First-principles data

Task: estimate the HSE03 result for the monoclinic FeCoSi2 (100) surface in P21 (4.4 Å thin film) (remark: doubtful).
Answer: work function 4.58 eV

Q: What does GGA-PBEsol give for the cubic BeFeCoSi (110) surface in F-43m (7.5 Å thin film) (remark: doubtful)?
A: The work function is 5.02 eV.

Q: What does GGA-PBE give for the tetragonal InBi (001) surface in P4/nmm (15.0 Å thin film)?
A: The work function is 4.32 eV.

Task: estimate the GGA-PBEsol result for a sheet of NiO.
Answer: work function 5.04 eV